DFT results

DD-RSH-CAM gives interstitial Ta in zinc-blende BP (F-43m) a shortest Ta–B separation, defect charge +1 of 2.08 Å, a shortest Ta–B separation, defect charge 0 of 2.07 Å and a shortest Ta–B separation, defect charge -1 of 2.10 Å.